the AgIrLa₂Sb₂ (112̄0) surface (space group R3m) (t_film = 4.7 Å) was studied in MACE-MPA-0 (machine-learned potential), where its surface energy equals 0.66 J/m².
the Sn₇La₃ (100) surface (space group Cmmm) (t_film = 6.8 Å) was studied in PW91 (remark: doubtful: it includes the strain energy of another functional's geometry), where its surface energy equals 0.75 J/m².
the rocksalt InTe (110) surface (t_film = 8.7 Å) was studied in MACE-MPA-0 (machine-learned potential), where its surface energy equals 0.18 J/m².
The (010) surface of Bi4PO4Cl (space group C2/m) (7.7 Å film) was studied in vdW-DF-C09 (remark: doubtful: it includes the strain energy of another functional's geometry), where its surface energy equals 0.91 J/m².
Within r²SCAN+rVV10, the VN (110) surface (space group F4̄3m) (t_film = 4.6 Å) (remark: doubtful: it includes the strain energy of another functional's geometry) is found to have a surface energy of 1.93 J/m².
the Al₂NiCo (001) surface (space group P2₁) (t_film = 4.6 Å) was studied in MEAM (force field) (remark: doubtful), where its surface energy equals 1.34 J/m².
the GeTi₂O₆ (001) surface (space group C2) (t_film = 11.9 Å) was studied in PBE (remark: doubtful: it includes the strain energy of another functional's geometry), where its surface energy equals 1.44 J/m².
Within PBE, the Mo₃V (010) surface (space group Cmmm) (t_film = 6.6 Å) (remark: doubtful: it includes the strain energy of another functional's geometry) is found to have a surface energy of 2.86 J/m².
the Sn₂MgO₃ (010) surface (space group P2₁/m) (t_film = 6.0 Å) was studied in PET-OMAD-S (machine-learned potential), where its surface energy equals 0.58 J/m².
the BaN₂ (010) surface (space group C2/c) (t_film = 4.4 Å) was studied in r2SCAN, where its surface energy equals 0.73 J/m².
The (110) surface of AgCu2Al3 (space group P2/m) (4.8 Å film) was studied in LDA (remark: doubtful: it includes the strain energy of another functional's geometry), where its surface energy equals 0.94 J/m².
Within PBEsol, the VHfSe₄ (001) surface (space group P2₁/c) (t_film = 6.0 Å) is found to have a surface energy of 0.61 J/m².
Within PBE, the (110) surface of HfTiC2 (space group P4/mmm) (8.9 Å film) (remark: doubtful: it includes the strain energy of another functional's geometry) is found to have a surface energy of 1.57 J/m².
the Sc₂MgGeO₆ (010) surface (space group P2₁/c) (t_film = 10.6 Å) was studied in PBEsol, where its surface energy equals 1.50 J/m².
the body-centered cubic Mo (110) surface (t_film = 20.1 Å) was studied in PW91 (remark: doubtful: it includes the strain energy of another functional's geometry), where its surface energy equals 2.88 J/m². In the lab, Mo (Im-3m) shows a mean surface energy of 1.96 J/m² (solid-vapor, at the melting point).
Within r2SCAN, the (010) surface of W3Ge2Si4 (space group C2/m) (6.9 Å film) (remark: doubtful: it includes the strain energy of another functional's geometry) is found to have a surface energy of 2.19 J/m².